DFT results

Crystal	Symmetry	Case	Functional	Remark	Surface formation energy [J/m2]
tetragonal SnPtRhSc (100)	I4̄m2, No. 119	4.2 Å thick film	DFT-HSE06	doubtful: it includes the strain energy of another functional's geometry	1.38
PuPt	Cmcm	(001) surface, 8.5 Å film	DFT-PBEsol	-	1.42
hexagonal vanadium diboride (101̄1)	-	11.7 Å thick film	DFT-PBEsol	-	2.45
monoclinic Zr₂S₃ (010)	C2/m, No. 12	5.4 Å thick film	DFT-PBEsol	-	0.76
hexagonal GaCuMn (112̄0)	P6̄m2, No. 187	8.1 Å thick film	DFT-r2SCAN	doubtful: it includes the strain energy of another functional's geometry	1.45
monoclinic Sn₂SrRb₂Se₄ (010)	C2/m, No. 12	8.4 Å thick film	DFT-r2SCAN	-	0.30
tetragonal AlAg₈ (001)	I4/mmm, No. 139	4.1 Å thick film	HISS	doubtful: it includes the strain energy of another functional's geometry	0.94
BaCu2S2	Pnma	(001) surface, 15.3 Å film	SevenNet-l3i5+D3(BJ) (machine-learned potential)	-	0.84
orthorhombic Au₄Si (001)	C222₁, No. 20	11.7 Å thick film	PET-OMAD-S (machine-learned potential)	-	0.82
hexagonal Y₂PTe (112̄0)	P6₃/mmc, No. 194	4.1 Å thick film	DFT (LDA)	doubtful: it includes the strain energy of another functional's geometry	1.09
tetragonal RhTa₂Zr₂ (101)	I4/mmm, No. 139	13.0 Å thick film	r²SCAN+D3(BJ)	doubtful: it includes the strain energy of another functional's geometry	2.72
rhombohedral Ga₂Pd₄ScMg (101̄0)	R3̄m, No. 166	6.4 Å thick film	optPBE-vdW	doubtful: it includes the strain energy of another functional's geometry	1.33
tetragonal Sc₄Y₅Mg (110)	P4/mmm, No. 123	7.3 Å thick film	WC	doubtful: it includes the strain energy of another functional's geometry	1.23
rhombohedral Mo₂C (molybdenum hemicarbide)	R3̄m, No. 166	(112̄0) facet, 5.9 Å thick film	DFT-r2SCAN	-	3.28
orthorhombic Ga₂Pd₃Mg₃ (110)	Cmcm, No. 63	7.7 Å thick film	DFT-PBEsol	-	1.17
hcp elemental ruthenium (101̄1)	-	4.1 Å thick film	DFT-r2SCAN	-	2.96